Simulation summary

With RPBE-D3//r2SCAN+rVV10, we obtain for SiCl4 on GaN(0001) with 0.75 Cl per top Ga atom (coverage 0.95 per nm², intact) (remark: not checked against measurements; the slab has an unscreened polarization field; a bond of the surface opens) an adsorption energy (negative if bound) of -0.31 eV.
With RPBE-D3//r2SCAN+rVV10, we obtain for Mo(C6H6)2 adsorbed on amorphous SiO2 with 4.1 F per nm² (coverage 0.69 per nm², intact) (remark: not checked against measurements; one small patch, and a learned potential made the glass; the surface is metastable, as it has a lower form) an adsorption energy (negative if bound) of -0.55 eV.
Calculations on N2H4 adsorbed on β-Si3N4(0001) with 6.0 F and 6.0 NH per nm² (coverage 0.67 per nm², intact) with ωB97M-V//r2SCAN+rVV10 (remark: not checked against measurements) yield an adsorption energy (negative if bound) of -0.52 eV.
With ωB97M-V//r2SCAN+rVV10, we obtain for EtSH adsorbed on diamond(100)-(2×1), with one H on each dimer atom (coverage 0.99 per nm², intact) (remark: not checked against measurements) an adsorption energy (negative if bound) of -0.39 eV.
Calculations on CH3CH2CH3/t-WSi2(112) (Si-terminated) with rev-vdW-DF2 (remark: this method missed its lab check) yield an adsorption energy (negative if bound) of -0.32 eV and a formation energy (against CH4(g) and H2(g)) of 1.01 eV.
Calculations on Si2Cl6 precursor or reactant on a fluorinated hexagonal wurtzite ZnO(10-10) surface with 11.9 fluorine atoms per nm² (coverage 0.75 per nm², intact) with ωB97M-V//r2SCAN+rVV10 (remark: not checked against measurements; the surface is metastable, as it has a lower form; at best metastable, as a reacted form is lower in r2SCAN+rVV10) yield an adsorption energy (negative if bound) of -0.76 eV.
With ωB97M-V//r2SCAN+rVV10, we obtain for ZnEt2 adsorbed on bare AlN(10-10) (coverage 0.59 per nm², intact) (remark: not checked against measurements; at best metastable, as a reacted form is lower in r2SCAN+rVV10) an adsorption energy (negative if bound) of -2.37 eV.
With optB88-vdW//rev-vdW-DF2, we obtain for SiF3CH3 on the Si-terminated tetragonal MoSi2(112) surface at an initial F coverage of 14.5 atoms/nm² (1.24 nm² cell) (remark: the same calculation in rev-vdW-DF2 missed its lab check on clean surfaces; the surface itself rearranges; the layer rearranges into a lower form than its reference; an adsorbed state may be short-lived; may include a further rebuilding of the surface) an adsorption energy (negative if bound) of -0.60 eV and a change in adsorption energy from the clean surface (positive if weaker) of -0.22 eV.